According to r²SCAN, monoclinic Pt$_5$Sc$_6$Ge [P2/m] has an unscreened Drude plasma frequency ħω_p of 4.43 eV, a minimum unscreened ħω_p over polarizations of 3.71 eV, a lowest plasmon energy of 13.02 eV, a plasmonic figure of merit −ε′/ε″ at 633 nm of 0.60, a percentage of solar radiation absorbed by an opaque slab of 39 % and a light transmittance τ$_v$ of a 10 nm layer of 49 %.
According to r2SCAN+rVV10, monoclinic PaSc$_2$Tl$_3$S$_6$ [C2/m] has a thallium 6s occupation number per atom of 1.8, a barycentre of the filled part of the Tl 6s band referenced to the Fermi energy of -6.11 eV, a thallium 6p occupation number per atom of 1.0, a scandium 3d occupation number per atom of 1.6, a protactinium 6d occupation number per atom of 2.5 and a protactinium 5f occupation number per atom of 1.8.
According to r2SCAN+rVV10, monoclinic UO$_2$(H$_2$AsO$_4$)$_2$·H$_2$O [C2/c] has an average Bader charge of U of 3.12 e, an average Bader charge of H of 0.65 e, an average Bader charge of As of 2.86 e and an average Bader charge of O of -1.16 e.
According to HSE, NaMnInCl6 [P42nm] has a theoretical E$_g$ (direct) of 4.01 eV.
At the r2SCAN+rVV10 shifted to the HSE06 gap level, NdTeO3Br [P4/nmm] (remark: 4f levels left out) shows a theoretical E$_{onset}$ − E$_g$ of 0.28 eV, a photon energy at which the direct absorption coefficient reaches 10 μm⁻¹ of 2.12 eV, a direct optical absorption coefficient α at λ = 589 nm of 7.6 per μm and a photovoltaic efficiency limit of a 0.5 μm film from direct optical transitions of 24.0 %.
According to r²SCAN, Y5IrAu2 [Pbam] has an yttrium 4d occupation number per atom of 2.1, a barycentre of the filled part of the Y 4d band referenced to the Fermi energy of -2.03 eV, an iridium 5d occupation number per atom of 8.1, a barycentre of the filled part of the Ir 5d band referenced to the Fermi energy of -2.95 eV, a gold 5d occupation number per atom of 9.5 and a barycentre of the filled part of the Au 5d band referenced to the Fermi energy of -5.05 eV.
According to r²SCAN, recoil-free γ-ray resonance absorption by ruthenium-99 in orthorhombic RuHoGe [Pnma] has an isomer shift at Ru nuclei with respect to a metallic Ru absorber of -0.36 mm/s, a signed quadrupole coupling constant (QCC) of Ru of 0.48 mm/s, an EFG V$_{zz}$ (Ru) of 6.25 ×10²¹ V/m² and an electric field gradient asymmetry η at the ruthenium nucleus of 0.20.
At the r²SCAN level, monoclinic Mo$_4$InK$_5$O$_{16}$ [C2/c] shows an EFG V$_{zz}$ (In) of -3.98 ×10²¹ V/m², an electric field gradient asymmetry η at the indium nucleus of 0.01, a modulus of the indium nuclear quadrupole coupling e²Qq/h of 74.3 MHz and a highest In NQR frequency of 12.4 MHz.